Calculated properties

| Compound | Space group | System | Method | Remark | Surface energy [J/m²] |
|---|---|---|---|---|---|
| GaAl2As3 (1 0 0) | Imm2 | t_film = 10.2 Å | PBE+D3(BJ) | doubtful: it includes the strain energy of another functional's geometry | 0.90 |
| MoRu | P-6m2 | (11-20) surface, 9.7 Å film | DFT-PBE | - | 2.60 |
| HfNi4As2 | P42/mnm | (001) surface, 7.5 Å film | r²SCAN+rVV10 | doubtful: it includes the strain energy of another functional's geometry | 1.98 |
| SrAg2Si2 (1 0 0) | I4/mmm | t_film = 6.5 Å | DFT (LDA) | - | 1.20 |